Simulation summary

| Formula | Method | Result |
|---|---|---|
| 2× supercell of a Σ27(115) Cu GB with S_i in cavity 1 and S_Cu at the large-volume site | r²SCAN (our DFT code, on a learned potential's structure, coarse mesh) | segregation energy per defect -0.966 eV; boundary energy -0.123 J/m² |
| a Σ17(410) grain boundary in Mo with S for its roomy atom and S for its tight atom | PET-MAD (a learned potential) | segregation energy per defect -1.73 eV; boundary energy 0.497 J/m²; excess volume 1.02 Å |
| P_i in the a-Ti0.50(Si,Ge)0.50 layer of a contact to Si0.5Ge0.5 (site 2, coordination 2 Ti + 3 Ge + 2 Si, sample 21) | r²SCAN (VASP, relaxed) | segregation energy from the bulk -1.37 eV; shift of the electron barrier 0.0791 eV; volume added by the dopant 17.1 Å³ |
| Si hopping along Si⁰-Si¹⁺-O at a Si(110)/SiO2 interface, model D (entry 8: Si-Si 2.36 Å, Si-O-Si 127°) | PET-MAD (a learned potential) | formation energy relative to the atom in crystalline Si 4.17 eV; migration barrier 0.0238 eV |
| N(NH2) insertion step at the H3Ge–AsH2 bond | MP2 (PySCF) | binding energy of the complex 14.32 kJ/mol; insertion barrier 52.02 kJ/mol; reaction energy -160.59 kJ/mol |
| Σ11(113) Co grain boundary with B segregated to interstitial site 1 | PET-OMATPES (a learned potential) | segregation energy per defect -1.84 eV; boundary energy -2.31 J/m²; excess volume 0.310 Å |
| B atom diffusing along Si(0)–Si(II)–O at the model B (001) Si–SiO2 interface (entry 69, 2.34 Å Si–Si bond, 168° Si–O–Si angle) | PET-MAD (a learned potential) | energy change in the hop -0.518 eV; migration barrier 2.06 eV |
| Sb for Si in plane 1 (site 3, with 4 Co and 2 Si as neighbours) at a contact of amorphous Co0.50Si0.50 on Si, sample 2 | HSE06 (VASP, unrelaxed) | segregation energy from the bulk -1.29 eV; shift of the electron barrier -0.308 eV |
| O/Fe(110) system at an applied strain of +0.5% | BEEF-vdW (VASP) | O adsorption energy at 1/4 ML -3.18 eV; O adsorption energy from 1/4 to 1/2 ML -2.17 eV; O adsorption energy from 1/2 to 1 ML -1.30 eV; change in work function at 1/4 ML 0.59 eV; upright O vibration at 1/4 ML 457 cm⁻¹ |
| Σ27(115) copper grain boundary with silicon occupying interstice 1 | r²SCAN (our DFT code, relaxing) | segregation energy per defect 0.0483 eV; boundary energy 0.85 J/m²; excess volume 0.880 Å; specific resistance 0.3539 fΩ m² |
| Ga substituting for Ge in plane 1 at the interface of amorphous Ti0.33(Si,Ge)0.67 on Si0.5Ge0.5 (site 1, with 1 Ti, 2 Ge and 2 Si neighbors, sample 4) | HSE06 (VASP, unrelaxed) | segregation energy from the bulk -1.03 eV; shift of the electron barrier 0.162 eV |
| O/Pt(111) system at an applied strain of -3% | HSE06 (VASP) | O adsorption energy at 1/4 ML -0.665 eV; O adsorption energy from 1/4 to 1/2 ML 0.0367 eV; O adsorption energy from 1/2 to 1 ML 1.47 eV; change in work function at 1/4 ML 0.19 eV |
| monolayer Pt/Ir(111) surface with oxygen adsorbed from 3 L of O2 at 400 K | kinetic Monte Carlo on the mean of r²SCAN and BEEF-vdW | oxygen coverage 0.00 ML |
| B for Si in the film (site 7, with 6 Ti and 2 Si as neighbours) at a contact of amorphous Ti0.50Si0.50 on Si, sample 8 | HSE06 + SOC | segregation energy from the bulk -0.777 eV; shift of the electron barrier -0.0968 eV |
| sample 4 of the a-Ti0.50(Si,Ge)0.50/Si0.5Ge0.5 contact stack with Sb in place of Si in the amorphous layer (site 11, coordination shell of 6 Ti, 1 Ge and 2 Si) | PET-MAD (a learned potential, unrelaxed) | segregation energy from the bulk 0.873 eV |
| atomic oxygen on the Pd(111) surface following a 30 L O2 exposure at 400 K | kinetic Monte Carlo on the mean of r²SCAN and BEEF-vdW | oxygen coverage 0.10 ML |